Simulation summary

Crystal & Symmetry & Functional & Remark & Formation energy [eV/atom] \\
\hline
NaTlTe2 & I-4m2 & PBE+SOC & doubtful: it includes the strain energy of another functional's geometry & -0.3 \\